Relaxed structures from a DFT study of the aqueous cleavage of the Si-N bond of SiF3-N(CH3)2 (a cluster model of SiCN) by acid hydrolysis with H3O⁺; 3 further explicit waters

They can include metastable forms and fragments. Learned potentials proposed many of the starting structures.

The reactants' complex (2 C, 3 F, 15 H, 1 N, 4 O and 1 Si atoms, charge +1, singlet), relaxed in B3LYP-D4 in a continuum of water:
26
pbc="F F F"
C 2.028 -0.646 -1.71
N 0.755 0.09 -1.526
C 0.781 1.442 -2.131
Si -0.688 -0.788 -1.617
F -1.906 0.096 -1.117
F -0.606 -2.083 -0.705
F -1.099 -1.304 -3.066
O -2.239 -0.704 2.227
O -1.282 1.833 1.677
O 0.965 0.775 1.141
O 0.438 -1.336 2.453
H 2.259 -0.782 -2.779
H 1.976 -1.629 -1.223
H 2.841 -0.07 -1.242
H 0.959 1.388 -3.218
H -0.167 1.963 -1.945
H 1.593 2.022 -1.668
H -2.709 -1.1 1.475
H -1.753 1.003 1.933
H -2.813 -0.861 2.994
H -1.299 2.399 2.465
H 0.098 1.302 1.36
H 0.854 -0.113 1.668
H 0.895 0.524 0.164
H 0.664 -2.156 1.986
H -0.546 -1.264 2.404

The products' complex (2 C, 3 F, 15 H, 1 N, 4 O and 1 Si atoms, charge +1, singlet), relaxed in B3LYP-D4 in a continuum of water:
26
pbc="F F F"
C 0.348 -1.786 -1.504
N 0.693 -1.345 -0.131
C 1.24 -2.408 0.746
Si -1.394 1.6 1.596
F -2.299 1.403 2.987
F -2.491 2.622 0.97
F -0.134 2.18 2.443
O 2.131 1.169 -0.038
O -1.453 1.402 -2.206
O -1.448 0.001 1.171
O -0.39 1.947 0.095
H -0.418 -2.569 -1.444
H 1.25 -2.179 -1.991
H -0.037 -0.925 -2.063
H 2.158 -2.806 0.297
H 0.493 -3.206 0.846
H 1.459 -1.972 1.729
H 1.368 -0.559 -0.18
H 2.673 1.363 0.744
H 2.621 1.537 -0.791
H -1.927 0.555 -2.183
H -2.125 2.058 -2.452
H -1.947 -0.571 1.775
H -0.805 1.73 -0.805
H 0.58 1.69 0.07
H -0.148 -0.928 0.319

An intermediate (2 C, 3 F, 15 H, 1 N, 4 O and 1 Si atoms, charge +1, singlet), relaxed in B3LYP-D4 in a continuum of water:
26
pbc="F F F"
C -0.617 -1.231 -1.991
N 0.479 -0.245 -1.784
C 0.766 0.487 -3.05
Si 0.32 0.886 -0.212
F -1.232 0.416 0.116
F 1.944 1.24 -0.335
F -0.153 2.203 -1.094
O -0.967 0.966 3.357
O -0.789 -1.666 2.506
O 0.28 1.868 1.346
O 0.848 -0.63 0.765
H -1.543 -0.695 -2.228
H -0.756 -1.824 -1.081
H -0.351 -1.893 -2.826
H 1.031 -0.239 -3.831
H -0.126 1.046 -3.355
H 1.6 1.181 -2.893
H -0.249 1.523 2.172
H -1.03 -0.001 3.178
H -1.882 1.285 3.405
H -1.576 -2.08 2.115
H -0.406 -2.336 3.095
H 1.126 2.237 1.649
H 1.748 -0.638 1.131
H 0.217 -1.063 1.43
H 1.32 -0.798 -1.586

An intermediate (2 C, 3 F, 15 H, 1 N, 4 O and 1 Si atoms, charge +1, singlet), relaxed in B3LYP-D4 in a continuum of water:
26
pbc="F F F"
C 0.822 -0.402 -1.237
N -0.54 -0.722 -0.725
C -1.454 -1.022 -1.864
Si -0.568 -2.069 0.689
F -0.6 -3.257 1.865
F 0.058 -3.115 -0.388
F -2.183 -1.893 0.75
O 2.649 2.351 0.471
O 0.377 -1.057 1.613
O 0.562 1.549 1.713
O -1.513 1.98 0.24
H 1.213 -1.269 -1.785
H 1.488 -0.164 -0.402
H 0.76 0.459 -1.916
H -1.122 -1.939 -2.366
H -1.426 -0.186 -2.577
H -2.476 -1.151 -1.492
H 2.902 1.712 -0.216
H 3.427 2.421 1.049
H -1.468 2.707 -0.403
H 0.631 -1.417 2.479
H 1.41 1.86 1.219
H 0.549 0.54 1.702
H -0.904 0.145 -0.302
H -2.345 2.111 0.724
H -0.248 1.828 1.161

An intermediate (2 C, 3 F, 15 H, 1 N, 4 O and 1 Si atoms, charge +1, singlet), relaxed in B3LYP-D4 in a continuum of water:
26
pbc="F F F"
C 3.193 1.482 0.972
N 2.329 0.306 1.294
C 2.044 0.25 2.758
Si 0.762 0.174 0.177
F 1.734 0.03 -1.105
F 0.362 -1.218 0.888
F 0.219 1.55 0.829
O -3.841 -1.455 -1.947
O -1.153 -1.651 -2.575
O -3.021 0.445 -0.116
O -0.633 0.17 -0.896
H 3.449 1.47 -0.093
H 2.648 2.402 1.217
H 4.11 1.428 1.574
H 1.472 -0.657 2.985
H 2.995 0.235 3.307
H 1.468 1.138 3.045
H -4.443 -1.165 -2.652
H -2.136 -1.662 -2.472
H -4.253 -2.254 -1.579
H -0.751 -0.568 -1.614
H -0.988 -1.407 -3.499
H -3.454 -0.186 -0.741
H -3.412 1.313 -0.305
H 2.886 -0.529 1.075
H -1.585 0.36 -0.527

The reactants' complex (2 C, 3 F, 15 H, 1 N, 4 O and 1 Si atoms, charge +1, singlet), relaxed in B3LYP-D4 in a continuum of water:
26
pbc="F F F"
C 0.161 -2.017 1.961
N 0.42 -0.762 1.167
C -0.24 0.442 1.788
Si 2.139 -0.522 0.833
F 2.945 -0.556 2.183
F 2.633 -1.685 -0.101
F 2.359 0.866 0.134
O -0.019 2.346 -1.731
O -0.888 -1.105 -1.096
O 1.039 -0.006 -2.671
O -2.423 1.197 -0.861
H 0.564 -1.9 2.975
H -0.925 -2.162 2.001
H 0.63 -2.87 1.455
H -0.1 1.308 1.131
H -1.309 0.218 1.883
H 0.194 0.631 2.778
H -0.198 3.065 -2.356
H -0.905 2.036 -1.436
H -0.093 -0.916 0.203
H -0.234 -0.817 -1.784
H -1.535 -0.364 -1.053
H 0.724 0.903 -2.438
H 0.965 -0.064 -3.635
H -2.677 1.388 0.056
H -3.227 1.347 -1.384
